Formula; Space group; Case; Method; Remark; Result
α-cristobalite SiO2(101) with 4.9 single silanols per nm²; -; "reaction O-SiH2(SiH3)* + H2O → O-SiH2(OH)* + SiH4 (co-reactant's ligand exchange; following O-H* + Si3H8 → O-SiH2(SiH3)* + SiH4; the grafted Si is bonded to one O of the surface), 1.63 nm² cell"; transition-state theory on HSE06-D3(BJ)//r2SCAN+rVV10; r2SCAN+rVV10 missed its lab check on barriers; "log10 of the barrier-crossing rate in s⁻¹ per vacant site from the gas phase at 100 °C and 1 Torr -10.5; log10 of the barrier-crossing rate in s⁻¹ per vacant site from the gas phase at 200 °C and 1 Torr -8.1; log10 of the barrier-crossing rate in s⁻¹ per vacant site from the gas phase at 300 °C and 1 Torr -6.6; log10 of the barrier-crossing rate in s⁻¹ per vacant site from the gas phase at 400 °C and 1 Torr -5.4; log10 of the rate constant (s⁻¹) for reaction from the adsorbed state at 100 °C -8.6; log10 of the rate constant (s⁻¹) for reaction from the adsorbed state at 200 °C -4.4"
HfZrO4; Pc; interstitial nitrogen atom, total spin moment of 1 μB in the -2 charge state and 0 μB in the -3 charge state; HSE06 + one-dimensional multiphonon theory; "one charge is never the lowest (negative U); the same atoms are lower as another defect; such values missed their lab check badly, and real capture can be far faster"; "direct multiphonon electron capture cross-section at 300 K, charge state -2 1.1e-21 cm²; direct multiphonon electron capture cross-section at 150 K, charge state -2 1.8e-23 cm²; direct multiphonon electron capture cross-section at 450 K, charge state -2 1.3e-20 cm²; electron capture coefficient C_n at 300 K by direct multiphonon capture, initial charge state -2 1e-14 cm³/s; thermal activation energy of σ_n near 300 K, electron capture at q = -2 0.16 eV"
fluorinated α-Al2O3(0001), with 15.3 F per nm²; -; reaction Al* + 3 F* + 3 Hacnac(g) → Al vacancy + Al(acnac)3(g) + 3 HF(g) (acnac = 4-iminopent-2-en-2-olate) at a top Al atom (originally bonded to 3 O and 3 F), 1.37 nm² cell; ωB97M-V//r2SCAN+rVV10; r2SCAN+rVV10 missed its lab check on which materials etch; overall ΔE per removed atom 4.17 eV
gaseous InMe2(OSiMe3); -; name: dimethyl(trimethylsiloxo)indium; binary-encounter-Bethe (BEB) theory on G0W0 levels//ωB97X-D3(BJ); this method missed its lab check; peak total electron-impact ionisation cross-section 26.0 Å²
o-HfO2; Pca2_1; titanium atom occupying a hafnium lattice site, charge -2, spin 1, about C1 symmetry, nucleus: Hf with 7 O at 2.06 to 2.28 Å, 3.51 Å from the atom with the most spin; HSE; "hardly checked against measurements for such a metal; the electron may be partly the host's own; the isotropic part lacks core polarization"; "¹⁷⁷Hf Fermi contact hyperfine interaction 2.80 MHz; ¹⁷⁷Hf anisotropic hyperfine parameter b (A∥ = a + 2b) 0.13 MHz"
model 2 of the a-HfO2/a-SiO2 interface with a nearby oxygen vacancy; -; 2.6 Å into the amorphous HfO2 from interface 1, total charge 0, reaction: the O vacancy + H2 → 2 H on its cations; r2SCAN+rVV10; "one path at one site in one model; the products have a lower arrangement; not checked against measurements"; "reverse barrier 2.41 eV; reaction energy (negative = exothermic) -1.78 eV"
an O vacancy near the interface of HfO2/SiO2 on Si(001) (model 2); -; 0.6 Å into the amorphous SiO2 from interface 3, the second interface of SiO2 with HfO2, at a site bonded to 1 Hf + 1 Si, Fermi level at the VBM of Si, against O2 molecules; r²SCAN; "one site in one model; a nearby site is lower; a lower state of another sort isn't counted; not checked against measurements"; defect formation energy in charge state +2 6.54 eV
an O vacancy near the interface of amorphous HfO2 on amorphous In2O3; -; 2.0 Å into the amorphous HfO2 from interface 1; TASK; "one site in one model; one charge is only metastable; includes a wider rearrangement of the stack; a lower structure may be missing; the same calculation in HSE06 missed its lab check"; (+2/0) charge transition level above the VBM of amorphous In2O3 2.83 eV